[DD-PBE0 on HSE06 geometries] cubic diamond (carbon), C self-interstitial (C_i), charge -1, spin 1/2, about C2v symmetry, nucleus: C with 4 C at 1.40 to 1.58 Å, 2.2 Å from the atom with the most spin, mean of 2 alike: ¹³C Fermi contact term a = 67.4 MHz, ¹³C anisotropic hyperfine parameter b (A∥ = a + 2b) = 5.48 MHz, spin-up minus spin-down electron count in the atom's Voronoi cell = 0.040 electrons
[PBEsol on HSE06 geometries] 4H-silicon carbide in P6_3mc, no. 186, C–P defect pair (C_i–P_Si), 4H polytype, charge 0, spin 1/2, on the hexagonal site of Si, about Cs symmetry, nucleus: C with 4 Si at 1.85 to 1.91 Å, 2.67 Å from the atom with the most spin, mean of 2 alike: ¹³C Fermi contact term a = 20.4 MHz, ¹³C anisotropic hyperfine parameter b (A∥ = a + 2b) = 2.48 MHz, spin-up minus spin-down electron count in the atom's Voronoi cell = 0.024 electrons
[HSE06] m-zirconium dioxide, C-on-O substitution (CO), charge +2, spin 1, on the O site with 3 Zr at a mean 2.09 Å, about C1 symmetry, nucleus: C with 1 O at 1.32 Å and 3 Zr at 2.37 to 2.44 Å, part of the defect and with the most spin (remark: this charge is never the stable one; the ground state is unsure): ¹³C Fermi contact term a = 65.5 MHz, ¹³C anisotropic hyperfine parameter b (A∥ = a + 2b) = -31.0 MHz, spin-up minus spin-down electron count in the atom's Voronoi cell = 1.206 electrons, spin-up minus spin-down s occupation in the atom's PAW sphere = 0.039 electrons, local p-channel spin population (PAW-sphere projection) = 0.614 electrons